Simulation summary

initially bare bixbyite In2O3(111), after adsorbing 5.1 HCl per nm², 1.78 nm² cell | r2SCAN+rVV10 (remark: a rebuilt layer, which a real surface needn't reach) | E_v of the slab's upper half relative to E_vac: -7.31 eV | LUMO level of the upper half of the slab relative to vacuum: -5.52 eV
rearranged form of bare β-Ga2O3(010), after replacing 7.3 O per nm² by S, 1.37 nm² supercell | HSE06//r2SCAN+rVV10 (remark: a rebuilt layer, which a real surface needn't reach) | E_v of the slab's upper half relative to E_vac: -6.84 eV | LUMO level of the upper half of the slab relative to vacuum: -3.38 eV
a-InGaZnO₄ with surface OH (rearranged structure) after OH → Br exchange at 3.4 sites/nm², 1.16 nm² supercell | r2SCAN+rVV10 (remark: a rebuilt layer, which a real surface needn't reach; one patch of a glass that a learned potential made) | E_v of the slab's upper half relative to E_vac: -7.07 eV | LUMO level of the upper half of the slab relative to vacuum: -4.89 eV
initially bare Si0.5Ge0.5(100), with buckled dimers (p(2×2)), after adsorbing 4.9 Br per nm², 1.23 nm² supercell | HSE06//r2SCAN+rVV10 (remark: one random arrangement of the alloy; r2SCAN+rVV10 missed its lab check on level shifts) | E_v of the slab's upper half relative to E_vac: -6.13 eV | LUMO level of the upper half of the slab relative to vacuum: -5.11 eV
AlN(10-10), with one NH2 on each top Al and one H on each top N, after adsorbing 1.1 HF per nm², 0.93 nm² supercell | r2SCAN+rVV10 | E_v of the slab's upper half relative to E_vac: -5.13 eV | LUMO level of the upper half of the slab relative to vacuum: -0.94 eV
OH-terminated a-HfO₂ (6.7 OH/nm² before exposure) after taking up 5.0 HF/nm², 1.20 nm² supercell | r2SCAN+rVV10 (remark: a rebuilt layer, which a real surface needn't reach; one patch of a glass that a learned potential made) | E_v of the slab's upper half relative to E_vac: -6.93 eV | LUMO level of the upper half of the slab relative to vacuum: -1.82 eV
rearranged form of bare β-Si3N4(0001), after replacing 2 N by 3 O at 2.7 places per nm², 1.50 nm² supercell | r2SCAN+rVV10 (remark: a rebuilt layer, which a real surface needn't reach) | E_v of the slab's upper half relative to E_vac: -6.47 eV | LUMO level of the upper half of the slab relative to vacuum: -2.67 eV
initially bare InP(110), after adsorbing 16.3 Cl per nm², 1.47 nm² cell | r2SCAN+rVV10 (remark: a rebuilt layer, which a real surface needn't reach; this method missed its lab check on level shifts) | E_v of the slab's upper half relative to E_vac: -6.50 eV | LUMO level of the upper half of the slab relative to vacuum: -5.48 eV
H-terminated Si(110) (one H per top Si atom) with 0.8 HCl per nm² adsorbed, 1.25 nm² supercell | r2SCAN+rVV10 (remark: a rebuilt layer, which a real surface needn't reach; this method missed its lab check on level shifts) | E_v of the slab's upper half relative to E_vac: -5.05 eV | LUMO level of the upper half of the slab relative to vacuum: -3.79 eV
initially clean a-Al₂O₃ after O → 2 Cl exchange at 7.2 O sites per nm², 1.11 nm² supercell | r2SCAN+rVV10 (remark: a rebuilt layer, which a real surface needn't reach; one patch of a glass that a learned potential made) | E_v of the slab's upper half relative to E_vac: -8.34 eV | LUMO level of the upper half of the slab relative to vacuum: -3.55 eV
hydroxylated MgO(111), with 13.1 bridging OH per nm², after replacing 6.6 OH per nm² by Cl, 0.92 nm² cell | r2SCAN+rVV10 | E_v of the slab's upper half relative to E_vac: -6.70 eV
hydroxylated wurtzite ZnO(0001) carrying 5.6 μ-OH per nm², after 1.8 HF per nm² were adsorbed, 1.08 nm² supercell | HSE06//r2SCAN+rVV10 (remark: a rebuilt layer, which a real surface needn't reach; the polar slab has an unscreened field) | E_v of the slab's upper half relative to E_vac: -6.27 eV | LUMO level of the upper half of the slab relative to vacuum: -3.33 eV
initially pristine α-MoO₃(010) with HF adsorbed at 1.5 nm⁻², 1.29 nm² supercell | HSE06//r2SCAN+rVV10 (remark: the slab may be too thin) | E_v of the slab's upper half relative to E_vac: -9.62 eV | LUMO level of the upper half of the slab relative to vacuum: -6.34 eV
4H-SiC(0001), with one H on each top Si atom, after adsorbing 2.0 HF per nm², 0.98 nm² supercell | r2SCAN+rVV10 (remark: a rebuilt layer, which a real surface needn't reach; on the hexagonally stacked one of this polytype's two terraces; this method missed its lab check on level shifts) | E_v of the slab's upper half relative to E_vac: -6.65 eV | LUMO level of the upper half of the slab relative to vacuum: -3.58 eV
initially clean rutile TiO₂(110) with 1.7 O atoms per nm² each replaced by 2 Cl atoms, 1.15 nm² supercell | r2SCAN+rVV10 (remark: a rebuilt layer, which a real surface needn't reach; sensitive to the slab's thickness) | E_v of the slab's upper half relative to E_vac: -8.20 eV | LUMO level of the upper half of the slab relative to vacuum: -5.88 eV
rearranged OH-terminated amorphous SiO₂ after adsorption of 4.1 HF/nm², 1.45 nm² supercell | HSE06//r2SCAN+rVV10 (remark: a rebuilt layer, which a real surface needn't reach; one patch of a glass that a learned potential made) | E_v of the slab's upper half relative to E_vac: -9.33 eV | LUMO level of the upper half of the slab relative to vacuum: -1.61 eV
fluorinated monoclinic ZrO₂(001), with 7.5 bridging F per nm², after adsorbing 5.6 HF per nm², 1.07 nm² supercell | HSE06//r2SCAN+rVV10 (remark: a rebuilt layer, which a real surface needn't reach) | E_v of the slab's upper half relative to E_vac: -9.02 eV | LUMO level of the upper half of the slab relative to vacuum: -3.50 eV